First-principles data

Calculations on a two-atom system of uncharged I and Au in free space (lowest electronic state found, head-on collision, vs. center-of-mass energy) with scalar-relativistic r2SCAN (remark: not checked against measurements) yield a r_min at 1000 eV of 0.774 Å and a r_min at 3000 eV of 0.570 Å.
With DFT-r2SCAN, we obtain for the F–Si complex (F_{O}–Si_{In}) in cubic In2O3 (charge state +2, at the In site coordinated by 6 O at 2.13–2.23 Å) (remark: such values missed their lab check, which had only other elements) an initial-state In 3d BE shift vs. pristine bulk (one atom, 2.5 Å from defect center) of 0.86 eV, an initial-state In 3d BE shift vs. pristine bulk (one atom at 2.6 Å from the defect center, lower-valued of 2 distinct environments there) of 0.98 eV, an initial-state chemical shift of the indium 3d binding energy, referenced to the perfect lattice, for the atom with the higher value of 2 distinct kinds lying 2.6 Å from the centre of the defect of 1.09 eV, an initial-state In 3d BE shift vs. pristine bulk (one atom, 3.9 Å from defect center) of 0.91 eV and an initial-state In 3d BE shift vs. pristine bulk (one atom, 4.3 Å from defect center) of 0.92 eV.
With rev-vdW-DF2, we obtain for SiH3SiH2SiH2* on Si-terminated C54-TiSi2(111) a net adsorbate charge (Bader partitioning of the electron density) of -0.53 e, a work function change upon adsorption at one adsorbate per 1.36 nm² of -0.08 eV and a largest harmonic frequency of the adsorbed species of 2128 cm^-1.
Calculations on fcc copper(111) electrodes sandwiching roughly 15 Å of melt-quenched TaN (most stable of 3 small sampled cells, bottom-to-top order, close-packed rows aligned, the two electrodes aligned) with DFT-r2SCAN (remark: a learned potential made the glass) yield a mean Bader partial charge of Ta in the interlayer of 1.77 e and a mean Bader partial charge of N in the interlayer of -1.68 e.